Calculated properties

copper (Fm3̄m, cubic), (111) cleavage through a layer of substitutional Sb on Cu sites, Sb areal density 4.52 nm⁻², i.e. 1 per 4 in-plane primitive cells, uncharged cell, interlayer spacing 2.06 Å at the cut; PBEsol on rescaled r2SCAN geometries (remark: the same calculation in r2SCAN missed its lab check); change in the relaxed work of separation per Sb atom (its segregation energy from the crystal to the new surface, negative if it embrittles): -1.91 eV; relative change in the relaxed work of separation (from the pure crystal's): -42.2 %